Formula; Space group; Functional; Theoretical band gap [eV]
InGa2AlAs4; Amm2, No. 38; DD-r²SCANH; 1.26